Formula, Space group, System, Theory, Remark, Result
PtS3SeSn, Ima2, "neutral Sn interstitial (Sn_i), supercell size: 24 atoms, reference: pure elements", GGA-PBEsol, doubtful, formation energy 0.18 eV
TiCuAl4, I-4m2, "neutral Cu vacancy, 24-atom cell, from the pure elements", PET-OMat-S (machine-learned potential), -, formation energy 1.13 eV
N2NbTi, Pmm2, "N-site C (C_N) (next to 4 Nb and 2 Ti), 12.5% C doping", GGA-PBE, -, length of lattice vector a 2.792 angstrom; unit-cell edge length b 2.946 angstrom; c-axis lattice parameter 5.102 angstrom; average nearest-neighbor distance at the 6-coordinate dopant site 2.207 angstrom; per-atom volume change ΔV/V0 0.935 %
Mo2NbS8W, Pmm2, -, rSCAN, -, DOS near EF (about ±0.4 eV) 0.283 states/eV per atom
In2AlGaS6, R3, -, PET-MAD-S 1.6+D3(BJ) (machine-learned potential), -, bulk modulus B 93 GPa
H4HfTi, R-3m, "Hf-site Zr (Zr_Hf), 25% Zr doping", revPBE, -, DOS near EF (about ±0.4 eV) 0.393 states/eV per atom
Hf2NbO8Ti, C2/m, -, GGA-PBEsol, doubtful: it includes the strain energy of another functional's geometry, formation energy per atom -3.23 eV/atom
AlCTa2, R-3m, "(11-20) surface, 6.2 Å thick film", MS2, doubtful: it includes the strain energy of another functional's geometry, E_surf 2.78 J/m^2
Na5Cl3I2, C2/m, -, PET-OMat-S (machine-learned potential), -, formation energy per atom -1.69 eV/atom
AlAs2In2P, Cm, "neutral antisite Al on the P sublattice (Al_P), supercell size: 36 atoms", vdW-DF-cx, -, computed E_LUMO − E_HOMO 0.000 eV
SnSiO4, P-421m, "(100) surface, 4.5 Å film", rigid-ion Morse (force field), -, E_surf 1.30 J/m^2
N3NbTi2, Pmmm, "N-site C (C_N) (site 3 of 4), 16.7% C doping", r²SCAN, -, length of lattice vector a 3.053 angstrom; unit-cell edge length b 4.315 angstrom; c-axis lattice parameter 9.162 angstrom; average nearest-neighbor distance at the 6-coordinate dopant site 2.138 angstrom; per-atom volume change ΔV/V0 0.968 %
B27 SiTi, -, "(001) surface, 7.4 Å thick film", rev-vdW-DF2, -, DOS near EF (about ±0.2 eV) 1.055 states/eV per atom
InSb-IV, Cmcm, "neutral In vacancy (site 1 of 2), 24-atom cell", BLYP, -, DOS near EF (about ±0.4 eV) 0.402 states/eV per atom
Ca2GeO4, P21/c, "O-site N (N_O) (site 2 of 4), 1 of 16 replaced", HSE, -, computed E_LUMO − E_HOMO 2.593 eV; net magnetic moment of the simulation cell (spin only) 1 μB; maximum spin magnetic moment on a single atom 0.579 μB
AlCZr2 MAX phase, P63/mmc, -, GGA-PBE, doubtful: it includes the strain energy of another functional's geometry, formation energy per atom -0.72 eV/atom